Formula & Case & Theory & Remark & out-of-plane IR intensity per cell [km/mol] \\
\hline
α-cristobalite SiO2(101) with 4.9 single silanols per nm² & band of the bend of CH bonded to two C and Ru (mixed with the wag of CH2 bonded to two C; the 3rd highest in wavenumber of 8 such; one mode per cell) at the reacting site after the step Ru(chd)(CO)3 → Ru(chd)(CO)2* + CO (chd = 1,3-cyclohexadiene), 1.6 nm² cell & r2SCAN+rVV10 & not checked against measurements; the product may have lower forms & 0.1 \\